Simulation summary

formula	symmetry	method	result
ordered InAs0.6Sb0.4	R3m	PET-MAD-S 1.6+D3(BJ) (machine-learned potential)	GH 22.15 GPa; isotropic Young's modulus in the Voigt–Reuss–Hill (VRH) scheme 58.12 GPa; elastic constant C11 84.62 GPa; elastic constant C12 36.14 GPa; elastic constant C13 31.74 GPa; elastic constant C33 94.51 GPa
Fe6Co4NiPt	C2/m	PET-OMat-S (machine-learned potential)	GH 54.28 GPa; isotropic Young's modulus in the Voigt–Reuss–Hill (VRH) scheme 147.1 GPa; ν (Hill average) 0.355; longitudinal wave velocity of the polycrystalline aggregate 5.041 km s⁻¹; aggregate shear-wave velocity VS 2.387 km s⁻¹; Debye temperature (elastic) 349.5 K
Ti4IrAu	P4/mmm	MACE-MPA-0 (machine-learned potential)	GH 67.99 GPa; isotropic Young's modulus in the Voigt–Reuss–Hill (VRH) scheme 179.9 GPa; elastic constant C11 249.8 GPa; elastic constant C12 128.2 GPa; elastic constant C13 139.2 GPa; elastic constant C33 213.2 GPa
YHfNi4Ga2	P-6m2	SevenNet-l3i5 (machine-learned potential)	GH 39.27 GPa; isotropic Young's modulus in the Voigt–Reuss–Hill (VRH) scheme 107.2 GPa; elastic constant C11 197.4 GPa; elastic constant C12 123.2 GPa; elastic constant C13 98.25 GPa; elastic constant C33 162.4 GPa